Calculated properties

the reaction Ru(cod)(CO)3* → Ru(cyclo[CCH2CH2CHCHCH2CH2CH])(CO)3* + H* on Ru(0001), cod: 1,5-cyclooctadiene by rev-vdW-DF2 (remark: this method puts whole depositions too far uphill; a ligand is bound by another atom than usual) => reaction energy at infinite separation of the adsorbed species -0.36 eV